compound & symmetry & functional & remark & energy of mixing ΔE$_{mix}$ (reference states: Co$_{2}$Pd$_{3}$Mn$_{4}$ and Co$_{2}$Pt$_{3}$Mn$_{4}$, both in space group C2/m) [meV atom⁻¹] \\
\hline
intermetallic Co$_{2}$Pd$_{2}$PtMn$_{4}$ & C2/m & TM & doubtful: it includes the strain energy of another functional's geometry & -5.101 \\